First-principles data

We ran hybrid DFT (HSE06) on a Si dangling bond (backed by three Si, a centre of the Pb family) near the interface of (110) silicon with a SiO2 overlayer (0.9 Å into the Si from interface 1, total charge 0, reaction: Si• + NH3 → Si-NH2 + H) (remark: one path at one site in one model; the released atom ends up bonded, not free; an end point may not be fully relaxed; more than one step, with one saddle converged; not checked against measurements) and found that its transition-state energy relative to the isolated neutral dangling bond and gas-phase NH3 is 1.24 eV.